Computed values

[RPBE ΔSCF on r2SCAN+rVV10 geometries] Ru(0001) slab with an ordered (2×2) overlayer of O adatoms in threefold hcp positions (¼ monolayer), surface Ru atom (bonded to H and 9 Ru; 1.2 Å below the adsorbate-free surface's top heavy atom; one of 2 alike) beside intact adsorbed Ta(NMe2)5, adsorbed at an areal density of 0.99/nm² (remark: its lab check passed, but had no case like this): Ru 3d5/2 core-level binding energy relative to EF (calibrated against one experimental peak) = 279.58 eV, Ru 3d5/2 chemical shift referenced to the substrate's own Ru 3d5/2 line = -0.42 eV